{"compound": "KCsTe", "space_group": "No. 129", "method": "r2SCAN meta-GGA", "formation energy from the elements [eV atom⁻¹]": -1.2}
{"compound": "GaLuB2O6", "space_group": "No. 148", "method": "r2SCAN meta-GGA", "formation energy from the elements [eV atom⁻¹]": -2.9}
{"compound": "Ga3Rh2IrSc3", "space_group": "No. 189", "method": "HSE06 hybrid DFT", "remark": "doubtful: it includes the strain energy of another functional's geometry", "formation energy from the elements [eV atom⁻¹]": -1.0}
{"compound": "Al2ScIn3Sb6", "space_group": "No. 25", "method": "DFT (PBEsol)", "formation energy from the elements [eV atom⁻¹]": -0.1}
{"compound": "Al2CoMn2Fe", "space_group": "No. 139", "method": "MS-PBEl", "remark": "doubtful: it includes the strain energy of another functional's geometry", "formation energy from the elements [eV atom⁻¹]": -0.2}
{"compound": "3R-GaSe", "method": "DFT-LDA", "remark": "doubtful: it includes the strain energy of another functional's geometry", "formation energy from the elements [eV atom⁻¹]": -0.5, "measured": "GaSe (phase not stated): formation enthalpy = -146.4 kJ/mol, or -0.7587 eV/atom (298 K)"}
{"compound": "CuAgCaSi2", "space_group": "No. 119", "method": "HSE06 hybrid DFT", "formation energy from the elements [eV atom⁻¹]": -0.3}
{"compound": "AgMoZr2", "space_group": "No. 123", "method": "HSE06 hybrid DFT", "remark": "doubtful: it includes the strain energy of another functional's geometry", "formation energy from the elements [eV atom⁻¹]": -0.1}
{"compound": "Au2KP2", "space_group": "No. 139", "method": "DFT (PBEsol)", "formation energy from the elements [eV atom⁻¹]": -0.2}
{"compound": "VTiTa2Si4", "space_group": "No. 25", "method": "OFR2", "formation energy from the elements [eV atom⁻¹]": -0.3}
{"compound": "TiTa5CN5", "space_group": "No. 156", "method": "BEEF-vdW", "formation energy from the elements [eV atom⁻¹]": -1.0}
{"compound": "Li2RbF3", "space_group": "No. 71", "method": "RPA@r²SCAN", "remark": "doubtful: it includes the strain energy of another functional's geometry", "formation energy from the elements [eV atom⁻¹]": -3.1}
{"compound": "Zn4ZrY", "space_group": "No. 216", "method": "DFT (PBEsol)", "formation energy from the elements [eV atom⁻¹]": -0.3}
{"compound": "AlHfTi6", "space_group": "No. 187", "method": "TM", "formation energy from the elements [eV atom⁻¹]": -0.1}
{"compound": "CuPtO3", "space_group": "R-3", "method": "HSE06 hybrid DFT", "remark": "doubtful: it includes the strain energy of another functional's geometry", "formation energy from the elements [eV atom⁻¹]": -0.3}
{"compound": "MgSnF6", "space_group": "P312", "method": "r²SCAN+D3(BJ)", "formation energy from the elements [eV atom⁻¹]": -3.2}